First-principles data

formula; symmetry; case; functional; shear modulus G [GPa]; modulus of elasticity [GPa]
tetragonal Er2Mg3; I4/mmm, No. 139; NM calculation; DFT (PBE); 24; 62